Q: What does BEEF-vdW give for the ScCuIn (11-20) surface (P63/mmc, hexagonal) (6.7 Å film)?
A: The work function is 4.36 eV.